DFT results

- Cd2 Hg1 S1 Se1 Te1 [C2]: LDA (remark: doubtful: it includes the strain energy of another functional's geometry) energy of mixing from Cd3SSeTe and Hg3SSeTe in the Imm2 structure -5.966 meV/atom
- Cd1 Hg5 S2 Se2 Te2 [C2]: MS2 (remark: doubtful: it includes the strain energy of another functional's geometry) energy of mixing from Cd3SSeTe and Hg3SSeTe in the Imm2 structure -10.06 meV/atom
- Cd1 Hg2 S1 Se1 Te1 [Imm2]: PET-OMat-S (machine-learned potential) energy of mixing from Cd3SSeTe and Hg3SSeTe in the Imm2 structure -16.16 meV/atom